| Formula | Symmetry | Case | Theory | Result |
|---|---|---|---|---|
| potassium strontium tin sulfide K2SrSnS4 | I-42m | -1.5% (001) biaxial strain | r2SCAN meta-GGA | lowest zone-centre optic mode frequency (negative when imaginary) 69.53 cm⁻¹; relative permittivity ε_r (electronic contribution, averaged over directions) 4.288; static refractive index n(0) averaged over directions 2.071; optical birefringence (extraordinary minus ordinary) 0.074 |
| AcAg2BSe3S | P1 | - | r2SCAN meta-GGA | lowest zone-centre optic mode frequency (negative when imaginary) 37.40 cm⁻¹ |
| titanium platinum silicide TiPtSi | P6_3mc | - | PET-OMat-S (machine-learned potential) | lowest zone-centre optic mode frequency (negative when imaginary) 85.81 cm⁻¹ |
| K2Cu2SSe | Amm2 | - | r²SCAN+D3(BJ)-ATM | lowest zone-centre optic mode frequency (negative when imaginary) 34.10 cm⁻¹; relative permittivity ε_r (electronic contribution, averaged over directions) 4.361; static refractive index n(0) averaged over directions 2.088 |